Calculated properties

Within r2SCAN+rVV10, against HSE06's band edges, a H interstitial defect (Hᵢ) in Cs₂ZnS₂ (space group No. 72) is found to have a Hi donor level below the CBM of 1.46 eV, an acceptor level position above Ev of 2.33 eV and a trap depth of the deepest defect level, relative to the nearest band edge of 1.46 eV.
A H interstitial defect (Hᵢ) in KLuSnO₄ (space group No. 26) was studied in r2SCAN+rVV10, against HSE06's band edges, where its Hi donor level below the CBM equals 0.35 eV, its acceptor level position above Ev equals 3.82 eV, its trap depth of the deepest defect level, relative to the nearest band edge equals 0.35 eV and its defect formation energy of the +1 hydrogen interstitial at the valence band edge with respect to gaseous H₂ equals -1.75 eV.
A H interstitial defect (Hᵢ) in potassium tetrafluoropalladate(II) (space group No. 139) was studied in r2SCAN+rVV10, against HSE06's band edges, where its Hi donor level below the CBM equals 1.84 eV, its acceptor level position above Ev equals 3.22 eV and its trap depth of the deepest defect level, relative to the nearest band edge equals 1.84 eV.
Interstitial H in CaHgO2 (space group R-3m) was studied in r2SCAN+rVV10, against HSE06's band edges, where its Hi donor level below the CBM equals 1.35 eV and its trap depth of the deepest defect level, relative to the nearest band edge equals 1.35 eV.
A H interstitial defect (Hᵢ) in Cs₂SiS₃ (space group No. 12) was studied in r2SCAN+rVV10, against HSE06's band edges, where its Hi donor level below the CBM equals 2.19 eV, its acceptor level position above Ev equals 1.87 eV and its trap depth of the deepest defect level, relative to the nearest band edge equals 1.87 eV.